Computed values

When loss of one I atom from adsorbed MoOI₄ to the surface, forming MoOI₃* and I*, on Si-terminated MoSi₂(112) in the tetragonal phase is calculated with r²SCAN+rVV10//rev-vdW-DF2 (remark: the same calculation in rev-vdW-DF2 missed its lab check; the surface itself rearranges), the activation barrier relative to the adsorbed reactant is 0.16 eV.
When the reaction Mo(Cp)* → Mo* + (Cp)* on Mo(110) is calculated with rev-vdW-DF2 (remark: this method missed its lab check), the activation barrier relative to the adsorbed reactant is 0.15 eV.
When the decomposition of adsorbed cyclo[CH₂CHCHCHCH₂CHCHCH] to adsorbed cyclo[CH₂CHCHCHCHCHCHCH] and adsorbed H on Si-terminated PtSi(011) (cell axes b < a < c) is calculated with r²SCAN+rVV10//rev-vdW-DF2 (remark: the same calculation in rev-vdW-DF2 missed its lab check), the activation barrier relative to the adsorbed reactant is 0.85 eV.
When the reaction CH3NH2* → CH3* + NH2* on Si-terminated TaSi2(10-12) is calculated with optB88-vdW//rev-vdW-DF2 (remark: the same calculation in rev-vdW-DF2 missed its lab check), the activation barrier relative to the adsorbed reactant is 1.66 eV and the E_TS − E(gas-phase reactant) is 0.62 eV.
We ran optB88-vdW//rev-vdW-DF2 on the reaction BCl2* → BCl* + Cl* on Rh(211) (remark: the same calculation in rev-vdW-DF2 missed its lab check) and found that its activation barrier relative to the adsorbed reactant is 0.00 eV.
When CH₂C(C)CH₂ dissociation into CH₂CCH₂ and atomic C on the Al-terminated (001) surface of θ-CuAl₂ is calculated with RPBE//rev-vdW-DF2 (remark: the surface itself rearranges; the saddle has no imaginary mode on a rigid slab; a much lower path may exist), the activation barrier relative to the adsorbed reactant is 1.97 eV.
We ran r²SCAN+rVV10//rev-vdW-DF2 on the elementary step CH₃CH₂CH₂C* + * → CH₂CH₂CH₂C* + H* on Ru(0001) (remark: the same calculation in rev-vdW-DF2 missed its lab check) and found that its activation barrier relative to the adsorbed reactant is 0.62 eV.
We ran rev-vdW-DF2 on the reaction Hf(N(CH3)2)(NH3)* → Hf(N(CH3)2)(NH2)* + H* on Hf/N-terminated HfN(100) (remark: this method missed its lab check; the program warned about an electronic state; the barrier may be too low, as DFT didn't follow the whole path) and found that its activation barrier relative to the adsorbed reactant is 0.25 eV.
When the elementary step CH₃C(O)CHC(CH₂)O* → CH₃C(CH)O* + CH₂CO* on Si-terminated RhSi(011) in the MnP structure (b < a < c setting) is calculated with r²SCAN+rVV10//rev-vdW-DF2 (remark: the same calculation in rev-vdW-DF2 missed its lab check), the activation barrier relative to the adsorbed reactant is 1.30 eV.
When CH₃OH* dissociation to CH₃* + OH* on Al₃Ta(110)-Al is calculated with optB88-vdW//rev-vdW-DF2 (remark: the same calculation in rev-vdW-DF2 missed its lab check; a structure isn't fully relaxed; the program warned about an electronic state), the activation barrier relative to the adsorbed reactant is 0.84 eV and the E_TS − E(gas-phase reactant) is 0.08 eV.
We ran optB88-vdW//rev-vdW-DF2 on the elementary step *Al(CH₃CH(CH₂)CH₃)(Me-amd) → *Al(Me-amd) + *CH₃CH(CH₂)CH₃ over Al/Ir-terminated IrAl(110) (Me-amd: N,N'-dimethylacetamidinate) (remark: the same calculation in rev-vdW-DF2 missed its lab check) and found that its activation barrier relative to the adsorbed reactant is 1.06 eV.
When loss of one Br atom from adsorbed SiBr₂N(CH₃)₂ to the surface, forming SiBrN(CH₃)₂* and Br*, on Si-terminated WSi₂(112) in the tetragonal phase is calculated with r²SCAN+rVV10//rev-vdW-DF2 (remark: the same calculation in rev-vdW-DF2 missed its lab check), the activation barrier relative to the adsorbed reactant is 0.13 eV.
We ran rev-vdW-DF2 on surface dissociation AlH₃(N(CH₃)₃)* → AlH₃* + N(CH₃)₃* on RhAl(110) with Al/Rh termination (remark: this method missed its lab check; it probably has a faster way to split) and found that its activation barrier relative to the adsorbed reactant is 0.90 eV and its E_TS − E(gas-phase reactant) is -2.28 eV.
We ran rev-vdW-DF2 on the bond-breaking step that turns adsorbed TiHF into adsorbed TiF plus hydrogen adatom on N/Ti-terminated TiN(100) (remark: this method missed its lab check) and found that its activation barrier relative to the adsorbed reactant is 1.70 eV.
When the reaction Al(Me-amd)(C2H5)2* → Al(Me-amd)(C2H5)* + C2H5* on Al/Co-terminated CoAl(110) (Me-amd: N,N'-dimethylacetamidinate) is calculated with optB88-vdW//rev-vdW-DF2 (remark: the same calculation in rev-vdW-DF2 missed its lab check), the activation barrier relative to the adsorbed reactant is 0.37 eV and the E_TS − E(gas-phase reactant) is -1.56 eV.
We ran optB88-vdW//rev-vdW-DF2 on C₂H₂* → 2 CH* on Si-terminated CoSi₂(111) (remark: the same calculation in rev-vdW-DF2 missed its lab check; the saddle has no imaginary mode on a rigid slab) and found that its activation barrier relative to the adsorbed reactant is 2.03 eV and its E_TS − E(gas-phase reactant) is -0.37 eV.
When the bond-breaking step that turns adsorbed CH₃C(CH₂)NH₂ into adsorbed CH₃C(CH)NH₂ plus hydrogen adatom on Al/Ni-terminated NiAl(110) is calculated with optB88-vdW//rev-vdW-DF2 (remark: the same calculation in rev-vdW-DF2 missed its lab check), the activation barrier relative to the adsorbed reactant is 0.88 eV and the E_TS − E(gas-phase reactant) is -0.09 eV.
When the reaction Co(CH3CH(CH2)NC(CH3)NCH(CH3)CH3)* → Co* + CH3CH(CH2)NC(CH3)NCH(CH3)CH3* on Co(0001) is calculated with r²SCAN+rVV10//rev-vdW-DF2 (remark: the same calculation in rev-vdW-DF2 missed its lab check; its magnetic state may differ from rev-vdW-DF2's), the activation barrier relative to the adsorbed reactant is 0.98 eV.
We ran rev-vdW-DF2 on the reaction tmm* → CH2CCH2* + CH2* on Cu(111) (tmm: trimethylenemethane) (remark: this method missed its lab check; the saddle has no imaginary mode on a rigid slab) and found that its activation barrier relative to the adsorbed reactant is 2.02 eV.
When COH* → OH* + C* on Si-terminated Mo₃Si(110) is calculated with r²SCAN+rVV10//rev-vdW-DF2 (remark: the same calculation in rev-vdW-DF2 missed its lab check), the activation barrier relative to the adsorbed reactant is 0.85 eV.
We ran rev-vdW-DF2 on the reaction (EtCp)* → cyclo[C(CHCH3)CHCHCHCH]* + H* on Si-terminated IrSi(011) (axes b < a < c) (remark: this method missed its lab check) and found that its activation barrier relative to the adsorbed reactant is 0.35 eV.
When Ti(CH₃NCH₂)(a) → Ti(a) + CH₃NCH₂(a) on the Ti₅Si₃(0001) surface terminated by both Si and Ti is calculated with r²SCAN+rVV10//rev-vdW-DF2 (remark: the same calculation in rev-vdW-DF2 missed its lab check; run without spin, with rev-vdW-DF2's change with spin added), the activation barrier relative to the adsorbed reactant is 0.71 eV.
When AlH(CH₃)Br* dissociation to AlHBr* + CH₃* on Al₃Ti(110)-Al is calculated with r²SCAN+rVV10//rev-vdW-DF2 (remark: the same calculation in rev-vdW-DF2 missed its lab check; the saddle is mainly another motion than the bond's breaking), the activation barrier relative to the adsorbed reactant is 0.50 eV and the E_TS − E(gas-phase reactant) is -1.52 eV.
We ran RPBE//rev-vdW-DF2 on SiI₃N(C(CH₃)(NCH₃))(CH₃)* → SiI₂N(C(CH₃)(NCH₃))(CH₃)* + I* on the Ru/Si-terminated (110) surface of CsCl-type RuSi (remark: a lower, chelated state may have been missed; the reactant is unbound in this method, so this means little) and found that its activation barrier relative to the adsorbed reactant is 0.12 eV.
We ran rev-vdW-DF2 on the elementary step AlCl₃F* + * → AlCl₂F* + Cl* on RuAl(100) with Al termination (remark: this method missed its lab check) and found that its activation barrier relative to the adsorbed reactant is 0.21 eV.
We ran rev-vdW-DF2 on the reaction ScI* → Sc* + I* on Al/Sc-terminated Al3Sc(111) precovered with 13.8 Al per nm² (in-plane cell area 1.16 nm²) (remark: this method missed its lab check on clean surfaces' barriers; the saddle has no imaginary mode on a rigid slab) and found that its activation barrier relative to the adsorbed reactant is 1.10 eV and its reverse activation barrier from the separately adsorbed products is 0.05 eV.
When the bond-breaking step that turns adsorbed SiCl₂I₂ into adsorbed SiCl₂I plus iodine adatom on Co/Si-terminated CoSi(100) is calculated with rev-vdW-DF2 (remark: this method missed its lab check; an adsorbed state has a lower form, perhaps behind a barrier), the activation barrier relative to the adsorbed reactant is 0.11 eV.
When Al(acac)* → Al* + acac* on the Ni(111) surface (acac: acetylacetonate) is calculated with rev-vdW-DF2 (remark: this method missed its lab check), the activation barrier relative to the adsorbed reactant is 1.71 eV.
We ran optB88-vdW//rev-vdW-DF2 on *Mo(NH₂)(CO)₃ → *Mo(NH₂)(CO)₂ + *CO on β-Mo₂N(001) (Mo/N-terminated) (remark: the same calculation in rev-vdW-DF2 missed its lab check) and found that its activation barrier relative to the adsorbed reactant is 0.24 eV.
We ran rev-vdW-DF2 on N(CH₃)₂_ad → CH₃NCH₂_ad + H_ad on TiSi₂(021) (C49 phase, Si termination, axes b > c > a) (remark: this method missed its lab check) and found that its activation barrier relative to the adsorbed reactant is 1.37 eV.
When the splitting of adsorbed CO into adsorbed carbon and oxygen atoms on the iridium (111) surface already carrying 3.9 carbon atoms per square nanometer (in-plane cell area 1.03 nm²) is calculated with RPBE//rev-vdW-DF2 (remark: the barrier may be too high, as the path starts above the reactants' lowest state; the search may have missed a lower arrangement of the layer), the activation barrier relative to the adsorbed reactant is 4.18 eV, the reverse activation barrier from the separately adsorbed products is 1.50 eV, the E_TS − E(gas-phase reactant) is 2.58 eV and the coverage-induced shift of the transition-state energy from its clean-surface value, both relative to the gas phase is 0.89 eV.
We ran r²SCAN+rVV10//rev-vdW-DF2 on SiI₃N(CH₃)₂* decomposition to N(CH₃)₂* and SiI₃* over the Si-terminated (210) facet of TiSi (lattice parameters ordered b < c < a) (remark: the same calculation in rev-vdW-DF2 missed its lab check; only an estimate, as no saddle converged; further bonds break past the saddle) and found that its activation barrier relative to the adsorbed reactant is 0.93 eV and its E_TS − E(gas-phase reactant) is -0.40 eV.